## Na6PBi in P-6m2
SevenNet-0 (machine-learned potential) results
shear modulus (Hill average): 6.57 GPa
Young's modulus (Hill average): 17.61 GPa
elastic constant C11: 27.35 GPa
elastic constant C12: 19.86 GPa
elastic constant C13: 8.48 GPa
elastic constant C33: 37.31 GPa

## ordered Si₀.₅Sn₀.₅ in #187
LDA results
shear modulus (Hill average): 35.92 GPa
Young's modulus (Hill average): 90.82 GPa
elastic constant C11: 117.6 GPa
elastic constant C12: 42.14 GPa
elastic constant C13: 29.64 GPa
elastic constant C33: 140.2 GPa

## antiperovskite Rb₃AuO
PBEsol results
shear modulus (Hill average): 10.33 GPa
Young's modulus (Hill average): 26.12 GPa
elastic constant C11: 40.79 GPa
elastic constant C12: 7.29 GPa
elastic constant C44: 7.40 GPa
Poisson's ratio (Hill average): 0.264

## InCuNiSn in Pmm2
PET-OMat-S (machine-learned potential) results
shear modulus (Hill average): 21.55 GPa
Young's modulus (Hill average): 59.25 GPa
Poisson's ratio (Hill average): 0.375
longitudinal speed of sound in a polycrystal: 3.599 km/s
transverse speed of sound in a polycrystal: 1.611 km/s
elastic Debye temperature: 207.3 K